Calculated properties

bare (111)-oriented nickel surface, ordered monolayer of the thiol C11H24OS (R-SH → RS* + ½ H2, R = 11-hydroxyundecyl), 3.85 molecules/nm², 1 per cell | optB88-vdW on rev-vdW-DF2 geometries (remark: not checked against measurements; uncertain by about 0.2 μB) | adsorption-induced change in the spin magnetic moment of the ferromagnetic slab -0.3 μB per molecule